When the point defect Va_W^0 (next to 2 Se and 4 Te) in WSeTe in Cm (24-atom cell) is calculated with rVV10, the average outward relaxation of the first-neighbor shell around the defect is 0.025 Å and the largest displacement of a host atom is 0.392 Å.
We ran GGA-PBE on a neutral Y vacancy in M'-YTaO4 in P2/c (24-atom cell) and found that its average outward relaxation of the first-neighbor shell around the defect is 0.159 Å and its largest displacement of a host atom is 0.291 Å.
When the point defect Va_Se^0 in NiTeSe in P3m1 (27-atom cell) is calculated with GGA-PBEsol, the average outward relaxation of the first-neighbor shell around the defect is 0.189 Å and the largest displacement of a host atom is 0.223 Å.
We ran r2SCAN meta-GGA on the point defect Va_Si^0 in TiSi (titanium monosilicide) in Cmmm (32-atom cell) and found that its average outward relaxation of the first-neighbor shell around the defect is -0.009 Å and its largest displacement of a host atom is 0.054 Å.
When the point defect Va_Te^0 in Cd2SeTe in P3m1 (under +1.5% of biaxial strain in the (0001) plane, 36-atom cell) is calculated with GGA-PBE, the average outward relaxation of the first-neighbor shell around the defect is -0.338 Å and the largest displacement of a host atom is 0.776 Å.
We ran r2SCAN meta-GGA on a neutral N-on-C antisite in Nb3MoCN2 in I4mm (35-atom cell) and found that its average outward relaxation of the first-neighbor shell around the defect is 0.032 Å and its largest displacement of a host atom is 0.250 Å.
When a neutral Sb vacancy (site 5 of 5) in BiSb5Te9 in P1 (30-atom cell) is calculated with r²SCAN+D3(BJ), the average outward relaxation of the first-neighbor shell around the defect is 0.005 Å and the largest displacement of a host atom is 0.321 Å.
When the point defect Va_Si^0 in SiC (silicon carbide) in I4/mmm (under +2% of biaxial strain in the (001) plane, 32-atom cell) is calculated with GGA-PBEsol, the average outward relaxation of the first-neighbor shell around the defect is 0.098 Å and the largest displacement of a host atom is 0.105 Å.
We ran rev-vdW-DF2 on a neutral Ge-on-Te antisite (next to 6 Sb) in GeSb2STe3 in R3m (28-atom cell) and found that its average outward relaxation of the first-neighbor shell around the defect is -0.176 Å and its largest displacement of a host atom is 0.460 Å.
When the point defect Va_Sb^0 in GaAlPSb in R3m (28-atom cell) is calculated with GGA-PBE, the average outward relaxation of the first-neighbor shell around the defect is -0.256 Å and the largest displacement of a host atom is 0.595 Å.
When neutral antisite vanadium on the Sb sublattice in V6AlSb in Pm-3 (32-atom cell) is calculated with GGA-PBE, the average outward relaxation of the first-neighbor shell around the defect is -0.098 Å and the largest displacement of a host atom is 0.098 Å.
When the point defect Va_Hf^0 in HfZrTiN3 in P3m1 (24-atom cell) is calculated with GGA-PBE, the average outward relaxation of the first-neighbor shell around the defect is 0.096 Å and the largest displacement of a host atom is 0.125 Å.
When the point defect Va_Mg^0 (site 2 of 3) in Mg3CdZn2O6 in P3m1 (36-atom cell) is calculated with r2SCAN meta-GGA, the average outward relaxation of the first-neighbor shell around the defect is 0.256 Å and the largest displacement of a host atom is 0.356 Å.
When the point defect Hf_Ti^0 (site 2 of 2) in HfTi3O8 in Immm (36-atom cell) is calculated with GGA-PBE, the average outward relaxation of the first-neighbor shell around the defect is 0.086 Å and the largest displacement of a host atom is 0.121 Å.
We ran GGA-PBEsol on the point defect Va_Ge^0 (3-fold site) in SnSi4C3Ge2 in P3m1 (30-atom cell) and found that its average outward relaxation of the first-neighbor shell around the defect is -0.479 Å and its largest displacement of a host atom is 0.503 Å.
When the point defect Va_Ge^0 in Si2GeO6 in C2 (36-atom cell) is calculated with GGA-PBEsol, the average outward relaxation of the first-neighbor shell around the defect is -0.202 Å and the largest displacement of a host atom is 0.401 Å.
When the point defect Va_F^0 (1-fold site) in BiF5 (bismuth pentafluoride) in I4/m (24-atom cell) is calculated with PBE+D3(BJ), the average outward relaxation of the first-neighbor shell around the defect is 0.428 Å and the largest displacement of a host atom is 0.467 Å.
We ran GGA-PBE on the point defect Va_Be^0 in Be (beryllium) in P6_3/mmc (36-atom cell) and found that its average outward relaxation of the first-neighbor shell around the defect is -0.016 Å and its largest displacement of a host atom is 0.028 Å.
When a neutral As vacancy in CoCdAs in P4/nmm (24-atom cell) is calculated with GGA-PBEsol, the average outward relaxation of the first-neighbor shell around the defect is 0.236 Å and the largest displacement of a host atom is 0.546 Å.
We ran GGA-PBEsol on the point defect Va_Zn^0 in BeZnSe2 in P3m1 (36-atom cell) and found that its average outward relaxation of the first-neighbor shell around the defect is -0.179 Å and its largest displacement of a host atom is 0.229 Å.
We ran GGA-PBEsol on the point defect Ni_Si^0 (site 1 of 2) in CoNiSi2 in Pmn2_1 (under -1.5% of biaxial strain in the (100) plane (on the ordered crystal's own axes), 32-atom cell) and found that its average outward relaxation of the first-neighbor shell around the defect is 0.033 Å and its largest displacement of a host atom is 0.144 Å.
We ran GGA-PBEsol on the point defect Va_B^0 (site 2 of 2) in beta-molybdenum diboride in R-3m (24-atom cell) and found that its average outward relaxation of the first-neighbor shell around the defect is -0.061 Å and its largest displacement of a host atom is 0.062 Å.
When the point defect Va_Cd^0 in wurtzite cadmium(II) oxide (36-atom cell) is calculated with r2SCAN meta-GGA, the average outward relaxation of the first-neighbor shell around the defect is 0.310 Å and the largest displacement of a host atom is 0.813 Å.
When a neutral Nb vacancy (site 1 of 2) in HfNb3C4 in R-3m (32-atom cell) is calculated with GGA-PBEsol, the average outward relaxation of the first-neighbor shell around the defect is 0.049 Å and the largest displacement of a host atom is 0.061 Å.